Calculated properties

formula  symmetry  functional  remark  formation energy per atom [eV atom⁻¹]
HfIrGe₂  P4/nmm, tetragonal  PET-OMat-S (machine-learned potential)  -  -0.5
PdCuAl₂  Fm3̄m, cubic  HSE06  doubtful: it includes the strain energy of another functional's geometry  -0.6